* amorphous Si₃N₄ with 4.3 NH₂ and 4.3 NH per 100 Å² of surface, reaction NH2* + OctPO3H2 → C8H18O3P* + NH3 (OctPO3H2 = octylphosphonic acid), surface cell area 2.33 nm², p = 10 Pa: transition-state theory on optB88-vdW//r2SCAN+rVV10 (remark: r2SCAN+rVV10 missed its lab check on sticking probabilities; its edge-sharing tetrahedra may be unusually reactive; one patch of a glass that a learned potential made; other bonds change too; the slab has a lower form) log10 of the site-normalized net reaction rate in s⁻¹ at 150 °C, with competing channels neglected 3.3, log10 of the site-normalized net reaction rate in s⁻¹ at 250 °C, with competing channels neglected 4.1, log10 of the site-normalized net reaction rate in s⁻¹ at 350 °C, with competing channels neglected 4.0, log10 of the site-normalized net reaction rate in s⁻¹ at 450 °C, with competing channels neglected 3.0
* amorphous MoO3 with 4.1 OH per nm² (a model of molybdenum's native oxide), MoO2Cl2 adsorbed on a full inhibitor layer of acetic acid (bound by AcOH + OH* → C2H3O2* + H2O; 4.1 per nm²), less one molecule per cell,, 1.46 nm² cell, gas at 10 Pa: transition-state theory on optB88-vdW//r2SCAN+rVV10 (remark: not checked against measurements; a structure isn't fully relaxed; one patch of a glass that a learned potential made; the reference layer relaxed to a lower form; with estimated vibrations) common logarithm of the fraction of sites occupied by the intact molecule at equilibrium at 400 °C, disregarding reactions -9.1
* bare cubic TaN(100), distorted, HfCl4 adsorbed on a full inhibitor layer of (dimethylamino)trimethylsilane (bound by SiMe3(NMe2) → SiC5H14N* + ½ H2; 1.9 per nm²), 1.54 nm² cell: transition-state theory on r2SCAN+rVV10 (remark: not checked against measurements; its electronic state is in doubt; the ideal slab's distortion is peculiar to this cell; with estimated vibrations) activation energy for molecular desorption from the Arrhenius equation at 250 °C 2.66 eV, log10 of the attempt frequency for molecular desorption in s⁻¹ at 250 °C 18.0, log10 of the molecular desorption rate constant in s⁻¹ at 150 °C -13.7, log10 of the molecular desorption rate constant in s⁻¹ at 250 °C -7.6, log10 of the molecular desorption rate constant in s⁻¹ at 350 °C -3.5
* bare (110) face of tungsten, H2O adsorbed on a full inhibitor layer of (dimethylamino)dimethyl(octyl)silane (bound by SiMe2(nOct)(NMe2) → SiC11H26N* + CH3*; 1.3 per nm²), surface cell area 1.48 nm², p = 10 Pa: transition-state theory on rev-vdW-DF2//r2SCAN+rVV10 (remark: r2SCAN+rVV10 missed its lab check on layers' densities and losses) common logarithm of the fraction of sites occupied by the intact molecule at equilibrium at 250 °C, disregarding reactions -10.0
* bare (111) face of copper, reaction HfCl4 → HfCl3* + Cl* at a full inhibitor layer of 1-hexene (bound by BuCHCH2 → C6H11* + ½ H2; 2.7 per nm²), surface cell area 1.48 nm², p = 10 Pa: transition-state theory on optB88-vdW//r2SCAN+rVV10 (remark: not checked against measurements; the inhibitors move aside, over an unknown barrier; the product can fall back, so it assumes a further step that takes 1 s; the top may be a constrained point on the way into the layer; with estimated vibrations) log10 of the site-normalized net reaction rate in s⁻¹ at 150 °C, with competing channels neglected -3.9, log10 of the site-normalized net reaction rate in s⁻¹ at 250 °C, with competing channels neglected -5.5, log10 of the site-normalized net reaction rate in s⁻¹ at 350 °C, with competing channels neglected -6.5
* Si0.5Ge0.5(100)-(2×1), with one H on each dimer atom, reaction Ge-H* + MoOCl4 → Ge-Cl* + MoHOCl3, 1.22 nm² cell: r2SCAN+rVV10 (remark: one random arrangement of the alloy) Ge–Cl bond length of the newly formed bond in the product 2.19 Å
* Si(100)-(2×1), with one H on each dimer atom, carrying the product of Mo(PhEt)2 → Mo(PhEt)* + PhEt (with further changes of bonds), H2 adsorbed, surface cell area 1.18 nm²: transition-state theory on ωB97M-V//r2SCAN+rVV10 (remark: not checked against measurements; the precursor's own reaction is doubtful) log10 of the molecular desorption rate constant in s⁻¹ at 150 °C 12.9, log10 of the molecular desorption rate constant in s⁻¹ at 250 °C 13.0, log10 of the molecular desorption rate constant in s⁻¹ at 350 °C 13.0, log10 of the molecular desorption rate constant in s⁻¹ at 450 °C 13.0
* clean WC(0001) (W-terminated), reaction HfCp(NMe2)3 → Hf(C5H5)(NMe2)2* + NMe2* (HfCp(NMe2)3 = (cyclopentadienyl)tris(dimethylamido)hafnium), surface cell area 0.88 nm²: optB88-vdW//r2SCAN+rVV10 (remark: not checked against measurements) ΔE, separated reactants → adsorbed products -2.34 eV
* bare (110) face of molybdenum, reaction C3H10NSi* → CH3* + C2H7NSi* at a full inhibitor layer of hexamethyldisilazane (bound by SiMe3(NHSiMe3) → SiC3H10N* + SiC3H9*; 1.3 per nm²), surface cell area 1.54 nm²: RPBE//r2SCAN+rVV10 (remark: r2SCAN+rVV10 missed its lab check on layers' densities and losses) activation barrier 1.32 eV
* bare TiN(100) surface, reaction [C6H9]* + RuO4 → [C6H9]O2RuO2* at a full inhibitor layer of 1-hexyne (bound by BuCCH → C6H9* + ½ H2; 5.6 per nm²), less one molecule per cell,, surface cell area 1.78 nm², p = 10 Pa: transition-state theory on optB88-vdW//r2SCAN+rVV10 (remark: not checked against measurements; an unconfirmed saddle; its electronic state is in doubt; other bonds change too; the adsorbed precursor is ionized, so this holds only at about one per cell; with estimated vibrations) log10 of the site-normalized net reaction rate in s⁻¹ at 150 °C, with competing channels neglected 4.3, log10 of the site-normalized net reaction rate in s⁻¹ at 250 °C, with competing channels neglected 4.3, log10 of the site-normalized net reaction rate in s⁻¹ at 350 °C, with competing channels neglected 4.2
* germanium (100) surface, 2×1 dimer reconstruction, with one hydrogen atom on each dimer atom, HfCl4 adsorbed, surface cell area 1.28 nm², p = 10 Pa: transition-state theory on ωB97M-V//r2SCAN+rVV10 (remark: not checked against measurements) common logarithm of the fraction of sites occupied by the intact molecule at equilibrium at 250 °C, disregarding reactions -6.7
* amorphous HfO2 with 6.7 OH per nm², reaction O-H* + HfCp(OMe)3 → O-Hf(OMe)3* + CpH (HfCp(OMe)3 = (cyclopentadienyl)trimethoxohafnium) at a full inhibitor layer of butanethiol (bound by BuSH + OH* → C4H9S* + H2O; 3.3 per nm²), 1.19 nm² cell: optB88-vdW//r2SCAN+rVV10 (remark: not checked against measurements; one patch of a glass that a learned potential made) ΔETS (vs. separated reactants) 0.38 eV, barrier height measured from the adsorbed state 1.34 eV, inhibitor-induced shift in transition-state energy (inhibited minus uninhibited surface, each at its best site) 2.01 eV, ΔE, separated reactants → adsorbed products -0.27 eV, overall reaction energy, separated reactants to separated products 0.36 eV